DFT results

When the (11-20) surface of TlCrVI6 (space group P312) (3.5 Å film) is calculated with r²SCAN (remark: doubtful: it includes the strain energy of another functional's geometry), the surface energy σ is 0.16 J/m^2.
We ran EAM (force field) on the (100) surface of Pd₆Au₂Ag intermetallic (space group C2/m, #12) (8.4 Å film) and found that its surface energy σ is 1.64 J/m^2.
When the (110) surface of Ru₄FeGa₅ intermetallic (space group P4/mmm, #123) (4.2 Å film) is calculated with MACE-MPA-0 (machine-learned potential), the surface energy σ is 1.42 J/m^2.
When the (100) surface of UBN (space group Cmcm) (7.1 Å film) is calculated with optPBE-vdW (remark: doubtful: it includes the strain energy of another functional's geometry), the surface energy σ is 2.64 J/m^2.
When the (100) surface of Ti₂Ir intermetallic (space group I4/mmm, #139) (6.1 Å film) is calculated with PET-OMat-S (machine-learned potential), the surface energy σ is 2.45 J/m^2.
We ran GGA-PBEsol on the (001) surface of Cr₃Rh₄ intermetallic (space group C2/m, #12) (11.6 Å film) and found that its surface energy σ is 2.64 J/m^2.
When the pyrite-type GeN₂ (001) surface (11.7 Å film) is calculated with HSE, the surface energy σ is 1.83 J/m^2.
When the (100) surface of MgPt₂Al intermetallic (space group I4/mmm, #139) (10.2 Å film) is calculated with GGA-PBEsol, the surface energy σ is 1.61 J/m^2.